Computed values

Compound	Space group	Case	Functional	Remark	Result
aminated monoclinic HfO2(001), with 3.8 bridging NH2 and 3.8 bridging OH per nm²	-	reaction N-H* + SiMe3(NMe2) → N-SiMe3* + HNMe2 (SiMe3(NMe2) = (dimethylamino)trimethylsilane), 1.06 nm² cell	HSE06-D3(BJ)//r²SCAN+rVV10	not checked against measurements; the slab has a lower form	ΔE, separated reactants → adsorbed products -0.92 eV; reaction energy from the separated reactants to the separated products -0.46 eV; energy cost of desorbing the volatile by-product 0.46 eV
freestanding (001)-oriented monoclinic Hf0.5Zr0.5O2 (P21/c) thin film with a thickness of 6 cation layers	-	Hf and Zr ordered in alternating planes, 1 × (O → NH) per face per 27 Å² surface cell	r²SCAN on r²SCAN+rVV10 geometries	not checked against measurements; sensitive to the arrangement of H	abs. face-to-face vacuum-level offset 0.13 eV
splitting of the Si(OH)F-Si bond by H2O at a (100)-type edge atom of a water-solvated ten-atom silicon cage with dangling bonds saturated by hydrogen	-	extra explicit H2O: 3, medium: pure water, mechanism: direct with no adduct	PBE0-D3(BJ)/SMD//B3LYP-D4	this method missed its lab check; the change with temperature is unreliable	log10 of the Eyring rate constant per bond (s⁻¹) in pure water at 80 °C 0.7; log10 of the Eyring rate constant per bond (s⁻¹) in pure water at 160 °C 1.3
isolated neutral F–Sb atom pair	-	lowest-lying state found, measured from the free-atom dissociation limit	scalar-relativistic LDA	not checked against measurements	potential energy of interaction with the atoms 0.2 Å apart 8414.2 eV; potential energy of interaction with the atoms 0.25 Å apart 5176.1 eV; potential energy of interaction with the atoms 0.3 Å apart 3402.0 eV; potential energy of interaction with the atoms 0.35 Å apart 2366.8 eV; potential energy of interaction with the atoms 0.4 Å apart 1703.1 eV; potential energy of interaction with the atoms 0.45 Å apart 1237.8 eV
hexagonal gallium(III) nitride	-	interstitial gallium, charge +3, atom: Ga with 6 N at 1.95 to 2.49 Å and 6 Ga at 2.41 to 2.58 Å, part of the defect	r²SCAN ΔSCF	such values missed their lab check, which had only other elements	Ga 2p XPS chemical shift relative to the defect-free host 2.83 eV; initial-state Ga 2p binding-energy shift with respect to the pristine crystal 3.13 eV; final-state relaxation contribution to the Ga 2p BE shift from the perfect-lattice value -0.30 eV
substitutional tin on the indium site with additional hydrogen in the vicinity of the amorphous Al2O3/bixbyite In2O3(001) interface	-	depth into In2O3 (bixbyite) from interface 1: 3.7 Å	hybrid DFT (HSE06)	one site in one model	total spin magnetic moment (q = +2) 0.00 Bohr magnetons
InAl7N8	Cm, no. 8	carbon on the aluminum site, chemically ordered alloy, 4b site, 4 N neighbors, mean bond length 1.89 Å	r²SCAN with HSE06 band edges	this method missed its lab check on levels	E_ZPL (hole capture, initial charge 0) 3.30 eV; reorganization energy for hole capture by the q = 0 defect 0.68 eV; mean phonon energy Eph for capture of a hole by the 0 charge state 96 meV; lower bound on the HR factor for hole capture at charge 0 7.1; classical hole capture barrier (q = 0) 2.50 eV; photoluminescence linewidth at 300 K for recombination of a valence-band hole with the defect in charge state 0 0.62 eV
NiSi(010) (clean surface, Pnma indexing, b = shortest axis)	-	B atom (bonded to 4 H and B) of intact adsorbed B2H6, at a coverage of 0.89/nm²	r²SCAN on r²SCAN+rVV10 geometries	the thin slab distorts; the surface is metastable, as it has a lower form; at best metastable, as a reacted form is lower; a bond of the surface opens	B Bader charge (ground state) 1.79 e; Bader charge on B in the core-hole state, including the charge of the hole -0.22 e; gain in QTAIM electron population of the adsorbate due to the core hole (exaggerates the charge transfer) 0.80
clean RuAl(110) slab	-	surface Al atom (bonded to 6 Ru and 3 Al, and to 2 C and Cr of the adsorbate; 0.1 Å below the adsorbate-free surface's top heavy atom) beside reacted Cr(CO)6 (split into C5CrO5 (on Al and Ru) and CO (on Al and Ru)), at a coverage of 1.00/nm²	RPBE ΔSCF on r²SCAN+rVV10 geometries	its lab check passed, but had no case like this; its calibration, in a metal, may not carry over; other products may be lower	Al 2p3/2 core-level binding energy (CLBE, Fermi-level reference, aligned to one measured peak) 72.35 eV
OSG network (SiCOH) of composition Si32C16O48H32 whose bridging units are 25% CH2	-	one CH4 molecule, in one cell's bottleneck (nearest atom of the empty glass 1.63 Å from its center), at the TS, where the tightest contact is H···H at 1.97 Å	r²SCAN+rVV10	the glass is a bond-switching model; one of the path's saddles is unconfirmed, so the barrier may be too low	net charge of the molecule from Bader analysis 0.00 e; maximum bond length in the molecule 1.091 Å; maximum host-atom displacement 0.94 Å; strain energy of the glass network 0.28 eV
zinc-blende SiGe	F-43m	vacancy of Si next to interstitial F, an ordered alloy, net spin 2 μB at charge -1 and 1 μB at charge -2	DFT (r2SCAN)	the same atoms are lower as another defect; the spin is unsure; one charge would lose its carrier to a band; from an extrapolated curve; such barriers missed their lab check, and real ones can be far lower	hole capture barrier Eb (classical, CCD, initial charge state q = -2) 1.20 eV
wurtzite AlN with 25% Zn and 25% Ge on the cation sublattice	-	no applied stress, one SQS realization with cell contents Al24Zn12Ge12N48, uniformly poled (one domain)	hybrid DFT (HSE06)	the same calculation in r2SCAN+rVV10 missed its lab check	d33 3.4 pm/V; d31 -1.6 pm/V; d15 -3.1 pm/V; d33,f with in-plane substrate clamping, along c 2.58 pm/V